DFT results

| crystal | symmetry | functional | result |
|---|---|---|---|
| orthorhombic KNa2BO3 | Pmmn | r²SCAN | electron density-of-states effective mass 0.52 mₑ; effective density of states at the conduction band edge at 300 K 9.3e+18 cm^-3; energy separation to the next conduction band 2.67 eV; effective mass of holes 2.7 mₑ; hole density-of-states effective mass 3.2 mₑ; valence band effective density of states Nv at 300 K 1.4e+20 cm^-3 |
| Ba2USe2S2 | I4/mmm | r2SCAN+rVV10 | ε2^inter(0.5 eV) 0.77; ε2^inter(0.75 eV) 0.88; ε2^inter(1 eV) 0.78; ε2^inter(1.25 eV) 1.0; ε2^inter(1.5 eV) 0.14; ε2^inter(2 eV) 0.41 |